Calculated properties

* BaPtGaSn₂ (space group I4mm), substitutional Eu on the Ba site, 1 in 5: r2SCAN substitution energy 0.17 eV
* WNi7 (space group P-6m2), Pd substituting for Ni (site 3 of 3), 1 in 21: HSE06 (remark: doubtful: a missing or small moment may come from starting with too little spin, or none) substitution energy -0.06 eV
* Mg₄PdAg₂ (space group R3̄m), substitutional Hg on the Ag site, 1 in 8: AM05 (remark: doubtful: it includes the strain energy of another functional's geometry) substitution energy -0.28 eV
* La₂Rh₃ZnSi₄ (space group P4̄m2), substitutional Au on the Rh site (5-fold site), 1 in 12: MACE-MPA-0 (machine-learned potential) substitution energy 0.86 eV
* ordered GeS₀.₅Se₀.₅ (space group P3m1), substitutional Sb on the S site (site 1 of 3), 1 in 12: HSE06 (remark: doubtful: it includes the strain energy of another functional's geometry) substitution energy 1.01 eV
* Ca2IrInN (space group P4/mmm), Pt substituting for Ir, 1 in 6: LDA (remark: doubtful: it includes the strain energy of another functional's geometry) substitution energy 0.01 eV
* Nb₃Au₂ (space group I4/mmm), substitutional Zn on the Au site, 1 in 10: r2SCAN substitution energy 0.20 eV
* NaLi₂AsO₄ (space group Pmn2₁), substitutional N on the O site (site 2 of 3), 1 in 16: r²SCAN+D3(BJ) (remark: doubtful: it includes the strain energy of another functional's geometry) substitution energy 5.09 eV
* Sc2Ir3Rh3B4 (space group P2/m), Fe substituting for Ir (site 1 of 2), 1 in 6: PET-OMat-S (machine-learned potential) substitution energy 0.39 eV
* Ca₂TaPt₃Ge₄ (space group C222), substitutional Al on the Ge site (site 3 of 3), 1 in 12: r2SCAN substitution energy 0.62 eV
* In4GaAlAs6 (space group C222), Sn substituting for In (site 1 of 2), 1 in 8: LDA (remark: doubtful: it includes the strain energy of another functional's geometry) substitution energy 0.84 eV
* Hf2Pd3In (space group P-3m1), Cd substituting for In, 1 in 6: SG4 (remark: doubtful: it includes the strain energy of another functional's geometry) substitution energy 0.37 eV
* Bi3SbSeTe5 (space group R3m), I substituting for Se, 1 in 4: r²SCAN+rVV10 (remark: doubtful: it includes the strain energy of another functional's geometry) substitution energy 0.34 eV
* ordered Hf₀.₅Ti₀.₅Al (space group P4/mmm), substitutional Zr on the Hf site, 1 in 8: BEEF-vdW (remark: doubtful: it includes the strain energy of another functional's geometry) substitution energy -0.19 eV
* KAuSe (space group Cmcm), substitutional Hg on the Au site, 1 in 8: HSE06 (remark: doubtful: it includes the strain energy of another functional's geometry) substitution energy 1.19 eV
* ordered Hf₀.₆Ti₀.₄Se₁.₈Te₀.₂ (space group P3m1), substitutional Ta on the Hf site (site 1 of 3), 1 in 9: r²SCAN+D3(BJ) substitution energy 2.19 eV